First-principles data

parallel bilayer of boron phosphide on MoS2 in AbA Ab stacking, sites lettered from the bottom, anions in capitals, strained to a common lattice
functional: rev-vdW-DF2
remark: not checked against measurements; sensitive to the choice of valence shells
energy relative to AbA Bc stacking: 43.65 meV per unit cell
d_int (distance between the layers' facing atomic planes): 3.572 Å